Calculated properties

CuCr2O4 (I41/amd), double counting: fixed, bands: pbesol, kelvin: 600 by PBEsol+DMFT at 600 K with a fixed double counting, paramagnetic (remark: perhaps too narrow) => energy gap from paramagnetic DMFT 0.9 eV
L21 Fe2TiGa, double counting: fixed, kelvin: 600 by r²SCAN+DMFT at 600 K with a fixed double counting, paramagnetic => energy gap from paramagnetic DMFT 0.0 eV
TiNbB2 (Amm2, no. 38), double counting: fixed, kelvin: 600 by r²SCAN+DMFT at 600 K with a fixed double counting, paramagnetic => energy gap from paramagnetic DMFT 0.0 eV, DMFT mass enhancement 1.10, γ per formula unit (DMFT) 4.1 mJ/(mol K²), largest long-lived local moment of the paramagnet along a single axis from dynamical mean-field theory 0.10 Bohr magnetons, largest single-axis instantaneous local moment from dynamical mean-field theory 1.69 Bohr magnetons
Mg2VO3 (P-3m1, no. 164), double counting: following, kelvin: 600 by r²SCAN+DMFT at 600 K, paramagnetic => energy gap from paramagnetic DMFT 3.3 eV, largest long-lived local moment of the paramagnet along a single axis from dynamical mean-field theory 2.88 Bohr magnetons, largest single-axis instantaneous local moment from dynamical mean-field theory 2.96 Bohr magnetons
K3V3O8 (P-3m1, no. 164), double counting: following, kelvin: 600 by PBEsol+DMFT at 600 K, paramagnetic => energy gap from paramagnetic DMFT 1.0 eV, largest long-lived local moment of the paramagnet along a single axis from dynamical mean-field theory 1.89 Bohr magnetons, largest single-axis instantaneous local moment from dynamical mean-field theory 2.14 Bohr magnetons
triple perovskite Ba3CoTa2O9, double counting: following, kelvin: 600 by r²SCAN+DMFT at 600 K, paramagnetic => energy gap from paramagnetic DMFT 3.8 eV, largest long-lived local moment of the paramagnet along a single axis from dynamical mean-field theory 2.88 Bohr magnetons, largest single-axis instantaneous local moment from dynamical mean-field theory 2.90 Bohr magnetons
Ca2VO4 (I4/mmm), double counting: following, kelvin: 600 by r²SCAN+DMFT at 600 K, paramagnetic => energy gap from paramagnetic DMFT 0.0 eV, largest long-lived local moment of the paramagnet along a single axis from dynamical mean-field theory 0.62 Bohr magnetons, largest single-axis instantaneous local moment from dynamical mean-field theory 1.55 Bohr magnetons